| crystal | symmetry | theory | result |
|---|---|---|---|
| hexagonal Zr2Ni12P7 | P-6 | DFT-r2SCAN | twice the first moment of the Eliashberg function α²F(ω) in r2SCAN 138 meV²; Allen–Dynes logarithmic average frequency 17.9 meV |
| tetragonal ZrIn3 | I4/mmm | DFT-r2SCAN | twice the first moment of the Eliashberg function α²F(ω) in r2SCAN 49 meV²; r2SCAN logarithmically averaged phonon energy ħω_log 12.7 meV; pair-breaking current density in the absence of defects 0.00 MA/cm² |
| orthorhombic Ti4GaN2 | Cmcm | DFT-r2SCAN | twice the first moment of the Eliashberg function α²F(ω) in r2SCAN 447 meV²; Allen–Dynes logarithmic average frequency 29.6 meV |
| monoclinic Pt5Ge | C2/m | DFT-r2SCAN | twice the first moment of the Eliashberg function α²F(ω) in r2SCAN 48 meV²; r2SCAN logarithmically averaged phonon energy ħω_log 9.8 meV |